Simulation summary

Within r2SCAN, Sr2MgPt3Al4 in P-4m2 is found to have a formation energy of -0.8 eV/atom. AmGa4La3O12 in Pm, monoclinic was studied in r2SCAN, where its calculated band gap with spin-orbit coupling equals 0.52 eV. Within r2SCAN+U, Cr2FeBaO8 in P-1, triclinic is found to have an electrons per atom (filled shells, O 2p) of 4.8 and a band centre from the valence band top (filled shells, O 2p) of -4.08 eV. Within r2SCAN, In2PtSr2 in C2/m, monoclinic is found to have an absorption of a small sphere in water (400 to 700 nm) of 28 μm²/μm³ and an absorption of a small sphere in water (700 to 1350 nm) of 7.0 μm²/μm³. Within r2SCAN, Ce5Si3 in I4/mcm, tetragonal is found to have a states at the Fermi level per eV per atom of its element (Ce 5d) of 0.69, a states at the Fermi level per eV per atom of its element (Ce 4f) of 1.00 and a states at the Fermi level per eV per atom of its element (Si 3p) of 0.10. Within r2SCAN, Pt2YLiGe2 in P-3m1, trigonal is found to have a nearest neighbours (Pt–Ge) of 2.48 Å, a nearest neighbours (Li–Ge) of 2.79 Å and a nearest neighbours (Y–Pt) of 3.14 Å. Within r2SCAN, NbBi2O5F in Pca21, orthorhombic is found to have an energy above hull of 0.0 meV/atom, a cohesive energy of 5.08 eV/atom, a density of 8.26 g/cm³ and a formation energy with spin-orbit coupling of -2.078 eV/atom. Within r2SCAN, NaFeTiTe3 in P-1 is found to have a distance to the next valence band of its spin of 0.01 eV.